Within DFT-PBE, NbHfZr2O8 (I-42m) (remark: doubtful: the cell and its end members may not have kept one structure) is found to have a formation energy referenced to the P-4m2 phases of ZrNbO4 and ZrHfO4 of 4.987 meV atom⁻¹.